compound & space group & case & theory & remark & result \\
\hline
cubic Nb3Sn & Pm-3m, no. 221 & ε_biax = -1.5% in the (111) plane, all other strains zero & PW91 & - & electronic DOS in a window of about ±0.2 eV centered on the Fermi energy 1.004 states/eV per atom; energy relative to the unstrained structure 9.930 meV per atom; mean in-plane stress (negative in compression) -6.137 GPa \\
tetragonal BaTiO3 & P4mm, no. 99 & under 2 GPa & PBEsol+U & doubtful & softest optical mode frequency at q = 0 (negative if unstable) 155.4 1/cm \\
tetragonal YPbPSe & P4/mmm, no. 123 & in the unit cell of YPbPS & DFT-PBE & - & B_0 83 GPa \\
In2Ca2AsSb & P4mm & on the lattice of Hg2Ca2AsSb & DFT-PBE & - & mean nearest-neighbour distance 2.833 angstrom; average In-site bond length (first coordination sphere) 3.176 angstrom \\
monoclinic ordered Bi2Se1.5Te1.5 & Cm, no. 8 & - & DFT (LDA) & - & volume 29.7 Å^3/atom \\
trigonal ordered GaSe0.75S0.25 & P3m1, no. 156 & - & r2SCAN+D3(BJ) & - & ρ 4.791 g/cc; mean nearest-neighbour distance 2.419 angstrom; lattice parameter a 3.710 angstrom; unit-cell edge length c 15.93 angstrom; average nearest-neighbor distance at the 4-coordinate Ga site 2.426 angstrom \\
orthorhombic Al2B2N3Sb & Amm2, no. 38 & under 2 GPa & DFT-PBEsol & - & volume 13.8 Å^3/atom \\
hexagonal VNbN2 & P-6m2, no. 187 & +3% equibiaxial strain in (11-20) & DFT-PBE & - & lattice strain perpendicular to the (11-20) planes -1.691 % \\
rhombohedral Al2CTe & R3m, no. 160 & uniaxial strain ε = -1% along [1-100] & DFT-PBEsol & - & calculated bandgap 0.00 eV \\
tetragonal WO3 & P4/nmm, no. 129 & - & PET-MAD-S 1.6 (machine-learned potential) & - & energy per atom referenced to the Pbcm structure 6.04 meV per atom \\
monoclinic HfZrTiSiO8 & P2, no. 3 & -2% equibiaxial strain in (100) & DFT-r2SCAN & - & longest center-to-vertex distance in the O coordination polyhedron 2.355 angstrom; lattice strain perpendicular to the (100) planes 2.283 % \\
hexagonal TaMoS2Te2 & P-6m2, no. 187 & - & PBE+D3(BJ) & - & volume 21.1 Å^3/atom \\
orthorhombic Sm6Co2Al & Immm, no. 71 & - & DFT-PBE & - & enthalpy of formation -0.18 eV/atom \\
hexagonal ordered BiIn0.5Ga0.5O3 & P-6m2, no. 187 & under 1.5 GPa & DFT-PBEsol & - & volume 14.2 Å^3/atom \\
trigonal NbWSe3Te & P3m1, no. 156 & ε_biax = +3% in the (0001) plane, all other strains zero & DFT (LDA) & - & electronic DOS in a window of about ±0.2 eV centered on the Fermi energy 0.556 states/eV per atom \\
Ge4Si3C3 & R3m & at 3 GPa & DFT-PBEsol & - & electronic DOS in a window of about ±0.2 eV centered on the Fermi energy 0.275 states/eV per atom \\